With LDA, we obtain for L12 FePd3 (space group Pm-3m) (at 5 GPa) an average volume per atom of 13.3 Å³ per atom. Calculations on HfSi5N8 (space group I-4) (+3% biaxial strain in the (001) plane, other dimensions held) with GFN1-xTB (tight binding) yield a calculated smallest valence-to-conduction band gap at the same k-point of 2.041 eV. With HSE06, we obtain for orthorhombic tridymite (silica) (space group C2221) (+1% uniaxial strain along [100]) (remark: doubtful) a directional harmonic mean hole mass ⟨1/mh*⟩⁻¹ of 2.234 m_e. With HSE06, we obtain for V2Sn3S6Se4 (space group P3m1) (remark: doubtful) a calculated energy band gap of 0.52 eV.